Formula	System	Method	Remark	Result
H interstitial in amorphous In-Ga-Zn-O (In:Ga:Zn = 1:1:4)	156-atom sample no. 6	HSE06 + transition-state theory with r²SCAN prefactors	a learned potential made the glass; the activation energy is too high, to judge by measurements	log₁₀(D₀ / cm² s⁻¹) for charge state +1, 100–400 °C -0.9
oxygen vacancy in 1:3:2 amorphous In-Ga-Zn oxide (In:Ga:Zn cation ratio)	168-atom sample no. 5	HISS + transition-state theory with r²SCAN prefactors	a learned potential made the glass; not checked against measurements	log₁₀(D₀ / cm² s⁻¹) for charge state +2, 100–400 °C -0.9
interstitial H in amorphous In-Ga-Zn oxide (In:Ga:Zn = 1:3:6)	154-atom sample no. 2	HSE06 + transition-state theory with r²SCAN prefactors	a learned potential made the glass; the activation energy is too high, to judge by measurements	log₁₀(D₀ / cm² s⁻¹) for charge state +1, 100–400 °C -0.5
an O vacancy in amorphous InGaZnO4 of low density (5.24 g/cm³)	168-atom sample no. 6	DD-PBE0 + transition-state theory with r²SCAN prefactors	a learned potential made the glass; not checked against measurements; corrected for the glass's own relaxation	log₁₀(D₀ / cm² s⁻¹) for charge state +2, 100–400 °C 0.6
H interstitial in amorphous In-Ga-Zn-O (In:Ga:Zn = 4:2:3)	168-atom sample no. 3	HSE06 (relaxed in HSE06) + transition-state theory with r²SCAN prefactors	a learned potential made the glass; the activation energy is too high, to judge by measurements; corrected for the glass's own relaxation	log₁₀(D₀ / cm² s⁻¹) for charge state +1, 100–400 °C -0.9
interstitial H in non-crystalline In-Zn oxide of metal ratio In:Zn = 1:5	150-atom sample no. 1	HSE06 + transition-state theory with r²SCAN prefactors	a learned potential made the glass; the activation energy is too high, to judge by measurements	log₁₀(D₀ / cm² s⁻¹) for charge state +1, 100–400 °C -0.8
H interstitial in amorphous In-Ga-Zn-O (In:Ga:Zn = 2:3:1)	174-atom sample no. 6	r²SCAN + transition-state theory	a learned potential made the glass; the activation energy is too high, to judge by measurements	log₁₀(D₀ / cm² s⁻¹) for charge state +1, 100–400 °C -1.7
interstitial H in non-crystalline In-Ga oxide of metal ratio In:Ga = 3:1	180-atom sample no. 4	DD-PBE0 + transition-state theory with r²SCAN prefactors	a learned potential made the glass; the activation energy is too high, to judge by measurements; corrected for the glass's own relaxation	log₁₀(D₀ / cm² s⁻¹) for charge state +1, 100–400 °C -1.9
an O vacancy in amorphous In-Ga-Zn oxide (In:Ga:Zn = 3:2:1)	174-atom sample no. 2	HISS + transition-state theory with r²SCAN prefactors	a learned potential made the glass; not checked against measurements; corrected for the glass's own relaxation	log₁₀(D₀ / cm² s⁻¹) for charge state +2, 100–400 °C 0.0
H interstitial in amorphous In-Ga-Zn-O (In:Ga:Zn = 2:1:2)	161-atom sample no. 5	r²SCAN + transition-state theory	a learned potential made the glass; the activation energy is too high, to judge by measurements	log₁₀(D₀ / cm² s⁻¹) for charge state +1, 100–400 °C -1.8
H interstitial in amorphous In-Ga-Zn-O (In:Ga:Zn = 4:1:1)	174-atom sample no. 6	r²SCAN + transition-state theory	a learned potential made the glass; the activation energy is too high, to judge by measurements	log₁₀(D₀ / cm² s⁻¹) for charge state +1, 100–400 °C -0.4
interstitial H in non-crystalline In-Zn oxide of metal ratio In:Zn = 2:1	168-atom sample no. 3	HSE06 (relaxed in HSE06) + transition-state theory with r²SCAN prefactors	a learned potential made the glass; the activation energy is too high, to judge by measurements	log₁₀(D₀ / cm² s⁻¹) for charge state +1, 100–400 °C -1.7
oxygen vacancy in 2:1:3 amorphous In-Ga-Zn oxide (In:Ga:Zn cation ratio)	162-atom sample no. 6	HISS + transition-state theory with r²SCAN prefactors	a learned potential made the glass; not checked against measurements	log₁₀(D₀ / cm² s⁻¹) for charge state +2, 100–400 °C -1.4